DFT results

When the reaction Si-CH3 + H2 → Si-H + CH4 of one molecule with one Si-CH3 bond in amorphous hydrogenated silicon carbonitride (a-SiCN:H) containing 39 at.% hydrogen (Si36N22C28H54 model) (at one 1.88 Å bond picked as typical, with the attacked Si bonded to 4 C, and the leaving C to 3 H and 1 Si at angles of 107°, 113° and 115° to the bond, in the product) is calculated with r2SCAN+rVV10 (remark: the glass is a bond-switching model), the atoms-in-molecules (AIM) charge on the Si undergoing attack is 2.74 e and the Bader charge on the attacking H atom of the molecule is -0.68 e. When the reaction Si-O + H2O → Si-OH + H-O of one molecule with one Si-O bond in porous OSG (SiCOH) with CH3/Si = 2/3 (Si27C18O45H54 cell) (at one 1.61 Å bond picked for a low transition state, with the attacked Si bonded to 4 O, and the leaving O to 2 Si at an angle of 148° to the bond, before the molecule comes) is calculated with r2SCAN+rVV10 (remark: the glass is a bond-switching model), the atoms-in-molecules (AIM) charge on the Si undergoing attack is 3.27 e and the Bader charge q(O) of the leaving atom is -1.64 e. We ran r2SCAN+rVV10 on the reaction Si-O + HF → Si-F + H-O of one molecule with one Si-O bond in a-SiO2 with a low mass density (at one 1.63 Å bond picked for a low product, with the attacked Si bonded to 4 O, and the leaving O to 2 Si at an angle of 160° to the bond, at the transition state) (remark: the glass is a bond-switching model) and found that its atoms-in-molecules (AIM) charge on the Si undergoing attack is 3.27 e, its Bader charge q(O) of the leaving atom is -1.56 e, its atoms-in-molecules (AIM) net charge of the molecule's fluorine is -0.79 e and its QTAIM charge of the transferred H atom is 0.68 e.